First-principles data

Pb2TiNbO6 (P4/mmm), Sb substituting for Pb, 1 in 8
functional: DFT (LDA)
electronic density of states near the Fermi level (within about 0.4 eV): 0.324 states/eV per atom

Pt5AlSn (P4/mmm), neutral V_Pt defect (11-fold site), 28-atom supercell
functional: hybrid DFT (HSE06)
electronic density of states near the Fermi level (within about 0.4 eV): 0.333 states/eV per atom